First-principles data

- SrV6O11 in P21/m: HSE theoretical band gap 1.43 eV
- NdAl₂Ge₂ in P3̄m1, trigonal: r²SCAN per-atom electron population of the occupied Nd(5d) states 2.2, normalized first moment of the occupied Nd 5d projected density of states about EF -2.86 eV, per-atom electron population of the occupied Al(3p) states 1.8, normalized first moment of the occupied Al 3p projected density of states about EF -4.97 eV, per-atom electron population of the occupied Ge(4s) states 1.3, normalized first moment of the occupied Ge 4s projected density of states about EF -9.44 eV
- YScAl in Cmcm, orthorhombic: r²SCAN mean atomic volume 24.0 Å3/atom
- FrPdF₃ in Pm3̄m, cubic: r²SCAN heat of formation -2.09 eV/atom
- Pt9AgGa2 in P4/mmm: r²SCAN principal EFG component Vzz at the Ga site -0.69 ×10²¹ V/m², quadrupole asymmetry parameter for gallium 0.00, absolute value of eQV_zz/h at the gallium nucleus 2.87 MHz, highest Ga NQR frequency 1.44 MHz
- CuNpI₆ in C2/m, monoclinic: r²SCAN+U+rVV10 Cu–I nearest-neighbor distance 2.69 angstrom, Np–I nearest-neighbor distance 2.92 angstrom
- Ba2Au4Ge3Sb in P-4m2: r²SCAN absolute value of eQV_zz/h at the antimony nucleus 190 MHz, highest Sb NQR frequency 56.9 MHz
- BaCdCoF₆ in P3̄1c, trigonal: r²SCAN+U shifted to the HSE06 gap static index of refraction (electronic only) 1.49, clamped-ion dielectric permittivity ε(∞) 2.23, index of refraction at 589 nm 1.50, long-wavelength birefringence 0.013, birefringence at 589 nm 0.014, Abbe coefficient 69
- Bi4In2S9 in P-3c1: r²SCAN+rVV10 shifted to the HSE06 gap theoretical E_onset − Eg 0.78 eV, direct absorption onset at α = 10 μm⁻¹ 2.47 eV, absorption coefficient at 589 nm from direct transitions 2.6 per μm, limiting efficiency of a 0.5-micrometre-thick solar cell based on the direct absorption spectrum 13.0 %
- ScTiCo₂ in P4/mmm, tetragonal: r²SCAN Sc atomic magnetic moment μ(Sc) -0.27 μB, Ti atomic magnetic moment μ(Ti) -0.52 μB, Co atomic magnetic moment μ(Co) 1.30 μB
- CaMgSn₆ in P4/mmm, tetragonal: r²SCAN per-atom electron population of the occupied Sn(5s) states 1.7, normalized first moment of the occupied Sn 5s projected density of states about EF -6.79 eV, per-atom electron population of the occupied Sn(5p) states 2.7, normalized first moment of the occupied Sn 5p projected density of states about EF -3.10 eV
- YVSeS3 in P-1: r²SCAN+SOC spin-splitting energy ΔE (VB) 0.00 meV, valence-band spin-splitting strength αv 0.00 eV Å, spin splitting of the conduction band 0.00 meV, k-linear conduction-band spin-splitting coefficient 0.00 eV Å